First-principles data

MoZr₂Ge₂ in P4/mbm, No. 127 by PBEsol -> density of states within about 0.4 eV of the Fermi level 0.386 states/eV per atom
H₂MnOCl₂ in Pnma, No. 62, P-for-O substitution, 25% P-doped by r2SCAN (remark: doubtful: the cell's symmetry or starting geometry may have kept it from a lower structure) -> change in volume per atom 8.701 %
In₂Sb₄Te₉ in Cm, No. 8 by HSE06+D3 -> calculated band gap 0.4 eV
ZnPd₄Ba₂As₃ in P4̄m2, No. 115 by rSCAN -> density of states within about 0.4 eV of the Fermi level 0.470 states/eV per atom
Zr₄C₂SiSn in P6̄m2, No. 187, neutral Si-on-C antisite, 32-atom supercell, referenced to the pure elements by r2SCAN -> formation energy 2.7 eV
AlGa₆InN₈ in P3m1, No. 156, neutral interstitial N, calculated in a cell of 48 atoms by HSE06 -> net spin moment of the cell 1 μB
HgCd₂SeTe₂ in P3m1, No. 156, Cl-for-Se substitution (site 1 of 2), 1 of 6 replaced by r2SCAN+D3(BJ) -> substitution energy 0.3 eV
Pt₂ScY in Fm3̄m, No. 225, Nb-for-Sc substitution, 1 of 8 replaced by PBEsol -> density of states within about 0.4 eV of the Fermi level 0.661 states/eV per atom
Sn₂Pb₈Se₆Te₃S in Pm, No. 6 by PBEsol -> formation energy -0.5 eV per atom
Ga₂IrRuSr in I4̄m2, No. 119, neutral Ru-on-Ir antisite, calculated in a cell of 25 atoms by r2SCAN+SOC -> density of states within about 0.4 eV of the Fermi level 0.789 states/eV per atom
ScAs₃S₆ in P2₁/m, No. 11, Si-for-As substitution (site 3 of 3), 1 of 12 replaced by MACE-MPA-0 (machine-learned potential) (remark: doubtful: it includes the strain energy of another functional's geometry) -> substitution energy -0.3 eV
Al₂S₃ in C2/m, No. 12, neutral Al monovacancy (6-fold site), Al-rich case, periodic cell with 60 atoms by LDA (remark: doubtful: it includes the strain energy of another functional's geometry) -> formation energy 5.9 eV